First-principles data

r²SCAN + a Boltzmann size-effect model predicts that AuCd-type MoIr ((100) top surface, current in that plane and perpendicular to [010], single crystal with fully diffuse surfaces) (remark: not checked against measurements; its bulk resistivity comes from a calculation that missed its lab check; the phonons aren't converged) has a thin-film resistivity at 295 K and 5 nm thickness of 19.5 uOhm cm, a thin-film resistivity at 295 K and 10 nm thickness of 15.4 uOhm cm and a thin-film resistivity at 295 K and 20 nm thickness of 13.3 uOhm cm. r²SCAN + a Boltzmann size-effect model predicts that gamma-TiCu in P4/nmm ((111) top surface, current in that plane and perpendicular to [1-10], single crystal with fully diffuse surfaces) (remark: not checked against measurements; its bulk resistivity comes from a calculation that missed its lab check) has a thin-film resistivity at 295 K and 5 nm thickness of 40.5 uOhm cm, a thin-film resistivity at 295 K and 10 nm thickness of 32.6 uOhm cm and a thin-film resistivity at 295 K and 20 nm thickness of 28.5 uOhm cm. RPBE + a Boltzmann size-effect model predicts that ScNi intermetallic in Pm-3m, No. 221 (averaged over orientations, single crystal with fully diffuse surfaces) (remark: not checked against measurements; its bulk resistivity comes from a calculation that missed its lab check) has a thin-film resistivity at 295 K and 5 nm thickness of 16.0 uOhm cm, a thin-film resistivity at 295 K and 10 nm thickness of 12.1 uOhm cm, a thin-film resistivity at 295 K and 20 nm thickness of 10.2 uOhm cm and a thin-film resistivity at 295 K and 50 nm thickness of 9.06 uOhm cm. r²SCAN + a Boltzmann size-effect model predicts that CaZn5 intermetallic in P6/mmm, No. 191 ((11-20) top surface, current along [0001], single crystal with fully diffuse surfaces) (remark: not checked against measurements; its bulk resistivity comes from a calculation that missed its lab check) has a thin-film resistivity at 295 K and 5 nm thickness of 15.2 uOhm cm, a thin-film resistivity at 295 K and 10 nm thickness of 12.3 uOhm cm and a thin-film resistivity at 295 K and 20 nm thickness of 10.7 uOhm cm. RPBE + a Boltzmann size-effect model predicts that L12 Al3Zr in Pm-3m, No. 221 (averaged over orientations, single crystal with fully diffuse surfaces) (remark: not checked against measurements; its bulk resistivity comes from a calculation that missed its lab check) has a thin-film resistivity at 295 K and 5 nm thickness of 19.4 uOhm cm, a thin-film resistivity at 295 K and 10 nm thickness of 14.9 uOhm cm, a thin-film resistivity at 295 K and 20 nm thickness of 12.6 uOhm cm and a thin-film resistivity at 295 K and 50 nm thickness of 11.2 uOhm cm. r²SCAN + a Boltzmann size-effect model gives B19 WIr in Pmma (averaged over orientations, single crystal with fully diffuse surfaces) (remark: not checked against measurements; its bulk resistivity comes from a calculation that missed its lab check) a thin-film resistivity at 295 K and 5 nm thickness of 19.8 uOhm cm, a thin-film resistivity at 295 K and 10 nm thickness of 15.7 uOhm cm, a thin-film resistivity at 295 K and 20 nm thickness of 13.6 uOhm cm and a thin-film resistivity at 295 K and 50 nm thickness of 12.4 uOhm cm. r²SCAN + a Boltzmann size-effect model predicts that B2 RhBe (averaged over orientations, single crystal with fully diffuse surfaces) (remark: not checked against measurements; its bulk resistivity comes from a calculation that missed its lab check) has a thin-film resistivity at 295 K and 5 nm thickness of 11.3 uOhm cm, a thin-film resistivity at 295 K and 10 nm thickness of 8.67 uOhm cm, a thin-film resistivity at 295 K and 20 nm thickness of 7.27 uOhm cm and a thin-film resistivity at 295 K and 50 nm thickness of 6.46 uOhm cm. r²SCAN + a Boltzmann size-effect model predicts that the vanadium boride V3B2 in P4/mbm, No. 127 ((101) top surface, current in that plane and perpendicular to [010], single crystal with fully diffuse surfaces) (remark: not checked against measurements; its bulk resistivity comes from a calculation that missed its lab check) has a thin-film resistivity at 295 K and 5 nm thickness of 27.5 uOhm cm, a thin-film resistivity at 295 K and 10 nm thickness of 19.3 uOhm cm and a thin-film resistivity at 295 K and 20 nm thickness of 14.9 uOhm cm.